DFT results

Crystal & Symmetry & System & Method & Remark & Result \\
\hline
CoPtGeSi & Pmc21 & +5.4% shear strain between [001] and [100] & hybrid DFT (HSE06) & - & density of states within about 0.2 eV of the Fermi energy 0.115 states/eV per atom; strain energy Es 14.33 meV/atom; shearing stress 6.139 GPa \\
Cd1 Pt2 Sc1 & #123 & - & WC & - & density of states within about 0.2 eV of the Fermi energy 0.522 states/eV per atom; avg. Fermi velocity vF 4.600 10⁵ m/s \\
AlB2-type ScB2 & - & - & revTPSS & - & density of states within about 0.2 eV of the Fermi energy 0.304 states/eV per atom; avg. Fermi velocity vF 6.218 10⁵ m/s \\
Hf2 In1 Mn1 & #123 & - & DFT-LDA & - & density of states within about 0.2 eV of the Fermi energy 0.399 states/eV per atom; avg. Fermi velocity vF 2.822 10⁵ m/s \\
Cr1 Pt2 W1 & #65 & - & DFT (PBEsol) & not the ground state & density of states within about 0.2 eV of the Fermi energy 0.919 states/eV per atom; avg. Fermi velocity vF 3.366 10⁵ m/s; spin polarization near the Fermi level 38.36 %; G_VRH 155.0 GPa; E_VRH 391.6 GPa; largest local magnetic moment (spin contribution) 1.645 μ_B \\
Cu1 Zn7 & #166 & - & DFT (r2SCAN) & - & density of states within about 0.2 eV of the Fermi energy 0.292 states/eV per atom \\
Fe2 Mn3 Ni1 Pt2 & #25 & under biaxial strain of +3% in the (001) plane & SCAN+rVV10 & - & density of states within about 0.2 eV of the Fermi energy 0.935 states/eV per atom; spin polarization near the Fermi level 2.26 %; largest local magnetic moment (spin contribution) 3.407 μ_B \\
FeCu2Au & R-3m & on the lattice of FePd2Au & PBEsol+SOC & - & density of states within about 0.2 eV of the Fermi energy 0.690 states/eV per atom; largest local magnetic moment (spin contribution) 2.832 μ_B; maximum absolute site-resolved orbital moment m_orb 0.086 μ_B \\
VRh3 & Pm-3m & +2.4% biaxial strain in the (111) plane & DFT (PBEsol) & - & density of states within about 0.2 eV of the Fermi energy 0.631 states/eV per atom; avg. Fermi velocity vF 4.649 10⁵ m/s; strain energy Es 28.10 meV/atom; mean biaxial stress (tension positive) 13.49 GPa \\
Si2 Ta1 & #63 & at the lattice parameters of ZrSi2 & hybrid DFT (HSE06) & - & density of states within about 0.2 eV of the Fermi energy 0.358 states/eV per atom \\
Cd1 Na6 Sn2 & #12 & pressure: 4 GPa & DFT (PBEsol) & - & density of states within about 0.2 eV of the Fermi energy 0.160 states/eV per atom \\
Ge2 La1 Pd1 Pt1 & #119 & at the lattice parameters of CaPdPtGe2 & hybrid DFT (HSE06) & - & density of states within about 0.2 eV of the Fermi energy 0.419 states/eV per atom \\
Ir2 Ti1 Y1 Zr1 & #119 & - & TM & - & density of states within about 0.2 eV of the Fermi energy 0.887 states/eV per atom \\
SrCo2O3 & Cmmm & - & LAK & - & density of states within about 0.2 eV of the Fermi energy 0.158 states/eV per atom; spin polarization near the Fermi level -77.02 % \\
YbPt & Pm-3m & +1.2% biaxial strain in the (111) plane & r²SCAN+rVV10 & - & density of states within about 0.2 eV of the Fermi energy 0.223 states/eV per atom; avg. Fermi velocity vF 3.032 10⁵ m/s; strain energy Es 3.108 meV/atom; mean biaxial stress (tension positive) 2.076 GPa \\
Ir1 Pd1 Pt2 Si4 & #6 & uniaxial [001] strain of -2.4% & DFT (PBEsol) & - & density of states within about 0.2 eV of the Fermi energy 0.230 states/eV per atom; strain energy Es 5.673 meV/atom; stress along the uniaxial loading direction (positive for tension) -5.100 GPa \\
BaIn6Pb2 & P4/mmm & - & optPBE-vdW & - & density of states within about 0.2 eV of the Fermi energy 0.441 states/eV per atom \\
SbSe & Imm2 & - & rev-vdW-DF2 & - & density of states within about 0.2 eV of the Fermi energy 0.087 states/eV per atom \\
Ag8 Pb1 & #139 & - & BEEF-vdW & doubtful: the k-mesh, or the interpolation on it, may be too coarse & density of states within about 0.2 eV of the Fermi energy 0.241 states/eV per atom \\
Hf2TaV3C4 & P-3m1 & on the lattice of Ti2TaV3C4 & optB86b-vdW & - & density of states within about 0.2 eV of the Fermi energy 0.490 states/eV per atom; spin polarization near the Fermi level 9.67 %; largest local magnetic moment (spin contribution) 0.698 μ_B \\
Pt2Si3 & P63/mmc & - & DFT (PBEsol) & - & density of states within about 0.2 eV of the Fermi energy 0.290 states/eV per atom \\
Ir1 Pb1 & #194 & - & rev-vdW-DF2 & - & density of states within about 0.2 eV of the Fermi energy 0.488 states/eV per atom; avg. Fermi velocity vF 6.103 10⁵ m/s \\
LuCuP2 & P4/nmm & - & DFT (r2SCAN) & - & density of states within about 0.2 eV of the Fermi energy 0.186 states/eV per atom \\
UHg2 & P6/mmm & +2.4% biaxial strain in the (0001) plane & DFT-LDA & - & density of states within about 0.2 eV of the Fermi energy 1.805 states/eV per atom; avg. Fermi velocity vF 1.807 10⁵ m/s; spin polarization near the Fermi level 59.16 %; largest local magnetic moment (spin contribution) 2.522 μ_B \\